crystal & space group & system & functional & remark & result & experimental value \\
\hline
TaTe$_8$Zr$_3$ & P2/m & - & PBE+D3(BJ) & doubtful: the average over energy may be far from the value at the Fermi level itself, and can even change the other way & density of states within about 0.4 eV of the Fermi level 0.435 states/eV per atom & - \\
Ag$_3$Cu$_9$Sn$_4$ & Pm & uniaxially strained by +3% along [001] & GGA-PBE & doubtful & density of states within about 0.4 eV of the Fermi level 0.270 states/eV per atom; energy relative to the unstrained cell 2.659 meV/atom & - \\
Ag$_2$NiPd & Pmmm & in the ferromagnetic phase & GGA-PBE & doubtful & density of states within about 0.4 eV of the Fermi level 0.945 states/eV per atom; spin polarisation near the Fermi level -47.96 % & - \\
SiSn$_{11}$ & Cm & - & GGA-PBE & - & density of states within about 0.4 eV of the Fermi level 0.112 states/eV per atom & - \\
Al$_4$C$_5$HfZr & R3m & uniaxially strained by -0.75% along [11-20] & AM05 & - & density of states within about 0.4 eV of the Fermi level 0.158 states/eV per atom & - \\
C$_5$Ge$_3$Si$_6$Sn$_2$ & P3m1 & under +4.5% shear between [1-100] and [0001] & rev-vdW-DF2 & - & density of states within about 0.4 eV of the Fermi level 0.169 states/eV per atom; energy relative to the unstrained cell 0.455 meV/atom; shear stress 0.103 GPa & - \\
Ba$_3$Fe$_2$O$_5$Se & P4/mmm & lattice parameters set to Ba$_3$Fe$_2$O$_5$Te values & GGA-PBE & - & density of states within about 0.4 eV of the Fermi level 0.386 states/eV per atom; spin polarisation near the Fermi level -38.70 %; largest spin moment on one atom 3.193 μB & - \\
O$_4$TiW & Pmn2$_1$ & - & LDA (VWN) & - & density of states within about 0.4 eV of the Fermi level 0.419 states/eV per atom & - \\
Co6TiSiGe5 & P6mm & at 15 GPa & DFT-LDA & - & density of states within about 0.4 eV of the Fermi level 0.699 states/eV per atom; largest spin moment on one atom 0.001 μB & - \\
Zn4CuMgO6 & P3m1 & at 2 GPa & GGA-PBE & doubtful & density of states within about 0.4 eV of the Fermi level 0.245 states/eV per atom; spin polarisation near the Fermi level -30.24 % & - \\
CrGaMn$_2$N & P4/mmm & ordered P4/mmm structure with 67% unlike-atom pairs & DFT-LDA & - & density of states within about 0.4 eV of the Fermi level 1.004 states/eV per atom; spin polarisation near the Fermi level 9.00 %; largest spin moment on one atom 0.802 μB; energy relative to the Pmm2 order 4.289 meV/atom & - \\
manganese disulphide & Pa-3 & - & DFT-LDA & - & density of states within about 0.4 eV of the Fermi level 0.764 states/eV per atom; spin polarisation near the Fermi level -93.93 %; largest spin moment on one atom 1.068 μB & MnS2 (pyrite, Pa-3): ordered moment 5 μB (for Mn) \\
BInN$_2$ & Amm2 & - & r2SCAN+rVV10 & - & density of states within about 0.4 eV of the Fermi level 0.252 states/eV per atom & - \\
In3Ag5O4 & C2/m & - & DFT-LDA & - & density of states within about 0.4 eV of the Fermi level 0.222 states/eV per atom & - \\
O$_8$Ta$_3$V & P2/m & (001) in-plane biaxial strain of -2% & GGA-PBE & - & density of states within about 0.4 eV of the Fermi level 0.399 states/eV per atom; spin polarisation near the Fermi level 35.36 %; largest spin moment on one atom 1.942 μB; mean in-plane stress, positive in tension -4.899 GPa & - \\
Nb4C3Si & P63/mmc & -1% uniaxial strain along [0001] & GGA-PBEsol & doubtful & density of states within about 0.4 eV of the Fermi level 0.394 states/eV per atom; energy relative to the unstrained cell 0.892 meV/atom & - \\
orthorhombic PdS2 & Pbca & - & optB88-vdW & - & density of states within about 0.4 eV of the Fermi level 0.180 states/eV per atom & - \\
ordered Hf$_{0.25}$Zr$_{0.75}$SiO & I4mm & - & r²SCAN & - & density of states within about 0.4 eV of the Fermi level 0.109 states/eV per atom & - \\
Se$_8$TaTi$_3$ & P-3m1 & - & GFN1-xTB (tight binding) & doubtful: it relaxed to a cell whose proportions differ from the given one's by over 8% & density of states within about 0.4 eV of the Fermi level 0.862 states/eV per atom & - \\
C$_2$NbV & Fd-3m & - & GGA-PBE & - & density of states within about 0.4 eV of the Fermi level 0.470 states/eV per atom; energy relative to the R-3m order 1.181 meV/atom & - \\
GeIrNi$_2$Si$_2$ & Pm & - & GGA-PBEsol & - & density of states within about 0.4 eV of the Fermi level 0.208 states/eV per atom & - \\
alpha-elemental bismuth & - & - & MS2 & - & density of states within about 0.4 eV of the Fermi level 0.203 states/eV per atom & - \\
tungsten triselenide & P6/mmm & - & revPBE & - & density of states within about 0.4 eV of the Fermi level 0.694 states/eV per atom & - \\
S$_2$Se$_2$TaW & P3m1 & (0001) in-plane biaxial strain of -0.5% & r²SCAN & - & density of states within about 0.4 eV of the Fermi level 0.318 states/eV per atom & - \\